Calculated properties

According to r2SCAN+U, KNaNpBr₆ (space group P-31c) has an energy of formation of -1.8 eV/atom. According to r2SCAN+rVV10, C16H14CuI2N2O5 (space group P-1) has an energy of formation of -0.3 eV/atom. At the r2SCAN level, SrTaO₃ (space group Imma) shows an energy of formation of -3.1 eV/atom. At the r2SCAN level, Ta₃Ir₄Ga (space group Pmmm) shows an energy of formation of -0.6 eV/atom. According to r2SCAN, Y₂AuIn₃ (space group Pmm2) has an energy of formation of -0.7 eV/atom. According to r2SCAN, Mn₃Ni₇Ge₂ (space group I4/mmm) has an energy of formation of -0.3 eV/atom. At the r2SCAN level, La5Cu4Ag (space group P4/mmm) shows an energy of formation of -0.1 eV/atom. At the r2SCAN level, CaNiAl₂ (space group Cmcm) shows an energy of formation of -0.5 eV/atom.